First-principles data

Task: estimate the HSE06 result for the point defect Ta_Se in CuSeO4 (C2/c) (1 in every 6 substituted) (remark: doubtful).
Answer: calculated max. energy gap near E_F 2.700 eV

Task: estimate the HSE06 result for the point defect H_O (site 3 of 4) in Bi2Al4O9 (Pbam) (1 in every 18 substituted).
Answer: calculated max. energy gap near E_F 3.496 eV and calculated ε(lowest unoccupied) − ε(highest occupied) 0.000 eV

Q: What does r²SCAN+D3(BJ) give for Y substituting for La in LaH2I (P-3m1) (12.5% Y)?
A: The calculated max. energy gap near E_F is 2.414 eV and the calculated ε(lowest unoccupied) − ε(highest occupied) is 2.414 eV.

Task: estimate the DD-r²SCANH result for the point defect Cl_N in B1 AlN (dopant: Cl, 3.7%).
Answer: calculated max. energy gap near E_F 4.723 eV, calculated ε(lowest unoccupied) − ε(highest occupied) 0.945 eV, net spin magnetic moment per cell 2 μB and maximum atom-resolved spin moment 0.270 μB
Experimentally, undoped AlN (P63mc) has a band gap of 6.0 eV (direct).